compound & system & functional & remark & result \\
\hline
SiF$_3$(Si(GeH$_3$)$_3$) + H$_2$O → SiF$_3$(OH) + SiH(GeH$_3$)$_3$ (in water) & undissociated molecules at 1 mol/L in pure water, no explicit solvent & PBE0-D3(BJ)/SMD//B3LYP-D4 & checked against only a few measurements & Δ$_r$G(25 °C) -85.0 kJ mol⁻¹ \\
reconstructed m-HfO$_2$(001) (initially bare) with 2.8 per nm² of O→2 F substitutions & recoil ejection of Hf from the surface, kick along the outward normal to the Hf atom, which has 4 Hf-O and 2 Hf-F bonds to the surface and lies 1.21 Å below the highest atom, 1.06 nm² cell at 0 K, one trajectory after a recoil of 17.24 eV, the departing fragment being the kicked atoms with any ligands that hung on them, less any that have broken away & r2SCAN molecular dynamics & - & magnetic moment within the departing fragment's atomic spheres at 145.09 fs 0.00 μB; magnetic moment within the departing fragment's atomic spheres at 188.08 fs 0.00 μB \\
amorphous indium gallium zinc oxide with an atomic ratio of In:Ga:Zn = 1:3:6 & O atom (bonded to 1 In, 1 Ga and 2 Zn; 3.32 Å from the defect) at an O vacancy (charge +2; the missing O was bonded to 1 In and 3 Zn; nearest metals Zn at 2.2 Å, Zn at 2.2 Å, Zn at 2.3 Å, In at 2.4 Å and Zn at 3.0 Å) & HSE06 on r2SCAN geometries & such values missed their lab check; a learned potential made the glass; includes a lasting rearrangement of the glass & nuclear quadrupole coupling constant C_Q of ¹⁷O 2.03 MHz \\
Hf–F bond cleavage HfF* → Hf* + F* on the Hf/N-terminated (100) face of HfN & - & r2SCAN+rVV10//rev-vdW-DF2 & the same calculation in rev-vdW-DF2 missed its lab check & E$_a$ from the adsorbed reactant 1.26 eV \\